Simulation summary

crystal  symmetry  method  remark  mixing enthalpy with respect to C2/c ZrBr2I2 and C2/c ZrCl2I2 [meV/atom]
monoclinic ZrBrClI2  C2  DFT-LDA  doubtful: it includes the strain energy of another functional's geometry  0.739